Calculated properties

1. β-Si3N4(10-10) with a mixed termination of 4.5 NH2 nm⁻² and 4.5 NH nm⁻², etch step (*N)3Si(NH2) + HF(g) → (*N)2SiF(NH2) + *NH (HF breaking the Si-N back bond, with a neighbouring group of the surface as the proton's relay), 1.32 nm² cell: r2SCAN+rVV10 (remark: not checked against measurements) energy change on adsorption of the intact reactant (negative if bound) -0.90 eV, ΔE (separated reactants → product) -0.49 eV, reaction energy from separated reactants to product at the most favorable site found -0.85 eV
2. gaseous AlEtCl2, name: dichloro(ethyl)aluminium: B2GP-PLYP-D3(BJ)//ωB97X-D3(BJ) IP_vert 10.51 eV, IP_ad 9.49 eV
3. the gas-phase ion-pair formation e⁻ + SiCl3(NH3) → SiCl3⁻ + NH3⁺ + e⁻: B2GP-PLYP-D3(BJ)//ωB97X-D3(BJ) (remark: not checked against measurements) thermochemical threshold at 0 K 7.49 eV
4. perovskite-type SrGeO3, stress-free, space group I4/mcm, pseudocubic axes a ≤ b ≤ c: GGA-PBEsol (remark: the same calculation in PBEsol on the r2SCAN+rVV10 structure missed its lab check; its symmetry isn't settled; the gap is narrow, which makes responses unsure) electronic dielectric constant along a 5.03, ε^∞_bb 5.03, optical-frequency dielectric constant for E ∥ c 4.98
5. gaseous GaMe(OH2), name: aqua(methyl)gallium: CCSD(T)//ωB97X-D3(BJ) (remark: not checked against measurements) IP_vert 7.38 eV, IP_ad 7.04 eV
6. L12 Pt3Ga [#221], r2SCAN structure: PBEsol + Boltzmann transport with a constant relaxation time (remark: the same calculation in r2SCAN missed its lab check on Hall coefficients for a constant mean free path; the lattice has imaginary phonons at 295 K in one or more functionals) ordinary R_H (295 K, B → 0) 0.148 ×10⁻¹⁰ m³/C
7. step in which adsorbed Ru(CH3) and adsorbed O react to give adsorbed Ru(CH2) and adsorbed OH on Ru(0001): r2SCAN+rVV10//rev-vdW-DF2 (remark: the same calculation in rev-vdW-DF2 missed its lab check) transition-state energy relative to the separately adsorbed reactants 1.50 eV
8. SiH2I2/a-InGaZnO4, clean amorphous surface, coverage 0.86 per nm², reacted: split into SiH2I (on O) and I (on Zn), 1 I-Si bond opened: ωB97M-V//r2SCAN+rVV10 (remark: not checked against measurements; one small patch, and a learned potential made the glass; other products may be lower) reactive adsorption energy from the gas (negative if exothermic) -3.40 eV
9. Pca2₁ HfO2 with 6.25% Gd on cation sites and 3.12% F on anion sites, stress-free, one quasi-random Hf30Gd2O62F2 cell: DFT-LDA ⟨ε^S⟩, static relative permittivity 20.9, ε_aa(0) at fixed strain, a being the long axis 18.6, low-frequency dielectric constant along [010], clamped cell 22.9, static dielectric tensor component ε_33 at fixed strain, with 3 along the polar axis c 21.2
10. a-Al2O3 with 7.2 F/nm², reaction Al* + 3 F* + 3 H(Me2amd)(g) → Al vacancy + Al(Me2amd)3(g) + 3 HF(g) (Me2amd = N,N'-dimethylacetamidinate) at a top Al atom (originally bonded to 2 O and 2 F), 1.11 nm² cell: HSE06-D3(BJ)//r2SCAN+rVV10 (remark: r2SCAN+rVV10 missed its lab check on which materials etch; one patch of a glass that a learned potential made; the surface is metastable, as it has a lower form) overall reaction energy per atom removed 3.94 eV
11. α-cristobalite SiO2(101) with 4.9 F per nm², etch step (*O)SiF3 + HF(g) + H2O(g) → *OH + H2O(g) + SiF4(g) (HF breaking the last Si-O back bond, with H2O as the proton's relay; once the site has reacted with 2 HF), 1.63 nm² cell: r2SCAN+rVV10 outward surface dipole change per cell from before to after the step, with any gas-phase product removed 0.20 e Å
12. gaseous bis(pentamethylcyclopentadienyl)strontium (Sr(C5Me5)2), Sr atom (bonded to 10 C), isolated molecule: r2SCAN on r2SCAN+rVV10 geometries ground-state q_Bader(Sr) 1.50 e, final-state Bader charge of Sr, including the core-hole charge 1.88 e
13. monoclinic (P21/c) ZrO2 with Te on 3.12% of the cation sites, stress-free, one quasi-random Zr31TeO64 cell: DFT-LDA ⟨ε^S⟩, static relative permittivity 20.2, ε_min^S (static, smallest principal value) 16.7, intermediate principal static dielectric constant (strain-clamped) 21.3, greatest principal value of the static relative permittivity tensor at zero strain change 22.6
14. Sr5Ti4O13 in the Ruddlesden-Popper structure, (001) film clamped to the lattice of SrMoO3, space group Cmc21, the ideal Ruddlesden-Popper cell's axes a ≤ b: GGA-PBEsol (remark: not checked against measurements; the cell is polar, so this may be a frozen ferroelectric's response) ionic polarization calculated from formal charges 17.5 μC cm⁻²
15. bare RuAl(110), Zr atom (bonded to 3 N and 5 C) of intact adsorbed ZrCp(NMe2)3, coverage 1.00 per nm²: RPBE ΔSCF on r2SCAN+rVV10 geometries (remark: its lab check passed, but had no case like this; its calibration, in a metal, may not carry over; less sure for a transition metal in a compound) zirconium 3d5/2 electron binding energy below the Fermi level after calibration against a single experimental peak 180.24 eV
16. hafnium zirconate [#7], V_O-C_O, polar orthorhombic phase, Hf and Zr in alternate (001) planes, charge +1, spin 1/2, on the O site with 2 Hf and 2 Zr at a mean 2.19 Å and the O site with 2 Hf and 2 Zr at a mean 2.19 Å, about C1 symmetry, nucleus: Hf with 7 O at 2.03 to 2.26 Å, 4.45 Å from the atom with the most spin: r2SCAN on HSE06 geometries (remark: this charge is never the stable one) Voronoi atomic spin population ρ 0.007 electrons